DFT results

formula & symmetry & system & theory & remark & result \\
\hline
ScPt2Zn3 & P6/mmm & +0.5% biaxial strain in the (0001) plane & r²SCAN & - & strain normal to the (0001) plane -0.358 % \\
Li2ZnSnSTe3 & Cm & - & PET-OMat-S (machine-learned potential) & - & formation energy -0.64 eV/atom \\
Au3SnBi2 & I4/mmm & - & r²SCAN & - & density of states within about 0.2 eV of the Fermi level 0.448 states/eV per atom \\
Sb2O2Se & I4/mmm & - & N12 & without LO-TO splitting & highest zone-center phonon 407 cm-1 \\
Ga3AsBi2 & Cmc2_1 & - & PET-OMat-S (machine-learned potential) & - & volume 30.2 Å³/atom \\
SrPdSn3 & I4mm & - & HSE & - & formation energy -0.63 eV/atom \\
Cs2KBr3 & P-3m1 & - & PET-MAD-S 1.6 (machine-learned potential) & - & volume 44.2 Å³/atom \\
Cs2ZnO2 & Ibam & - & GGA-PBEsol & - & electron effective mass 0.31 m_e \\
YBiO4 & C2/c & - & r²SCAN & - & density 7.593 g/cm³; mean distance to the nearest neighbour 2.090 Å; lattice constant a 7.218 Å; lattice constant b 11.11 Å; lattice constant c 5.238 Å; β of the conventional cell 131.1 ° \\
CoPtGe & F-43m & - & DFT-LDA & - & density of states within about 0.2 eV of the Fermi level 0.600 states/eV per atom; mean Fermi velocity 4.758 10⁵ m/s \\
Mg2NiN2 & C2/m & -1.5% isotropic strain within the (001) plane & r²SCAN & - & lowest optical phonon at the zone centre (negative if imaginary) 144.5 cm⁻¹ \\
W2RuN & P-6m2 & - & r²SCAN & - & formation energy -0.10 eV/atom \\
Hf2PdCu3 & P4mm & - & MS-B86bl & - & density of states within about 0.2 eV of the Fermi level 0.422 states/eV per atom \\
In2Al2PBi3 & R3m & - & r²SCAN & - & computed band gap 0.00 eV \\
MgCdRh2N2 & P4/mmm & - & r²SCAN & - & density of states within about 0.2 eV of the Fermi level 0.471 states/eV per atom; shear modulus (Hill average) 53.40 GPa; Young's modulus (Hill average) 142.8 GPa; elastic constant C11 168.9 GPa; elastic constant C12 73.28 GPa; elastic constant C13 108.7 GPa \\
ordered Mg0.5Zn0.5Te & P-4m2 & +0.5% isotropic strain within the (100) plane & r²SCAN & - & energy relative to the unstrained cell 0.380 meV/atom; mean in-plane stress, positive in tension 0.414 GPa \\
Cu2CdSiS3Se & Cm & - & r²SCAN & - & volume 19.9 Å³/atom \\
ordered Sn0.25Ge1.75C & P3m1 & uniaxial strain ∥ [11-20]: +1%, transverse dimensions constant & MS-B86bl & - & density of states within about 0.4 eV of the Fermi level 0.144 states/eV per atom \\
GeIBr & Pmn2_1 & - & r²SCAN+rVV10 & without LO-TO splitting & highest zone-center phonon 197 cm-1 \\
Ti5VC6 & P-3m1 & - & DFT-LDA & - & computed band gap 0.00 eV \\
ordered AlZr0.5Ti0.5 & P4mm & - & GGA-PBEsol & without LO-TO splitting & highest zone-center phonon 319 cm-1 \\
CsNbTeO6 & P312 & - & DD-PBE0 & - & computed smallest direct gap 4.830 eV \\
Ti3Zn2NiInAl2 & Amm2 & - & optPBE-vdW & - & volume 15.9 Å³/atom \\
MgHgZnCdTe4 & Cm & -3% isotropic strain within the (010) plane & r²SCAN & without LO-TO splitting & highest zone-center phonon 259 cm-1 \\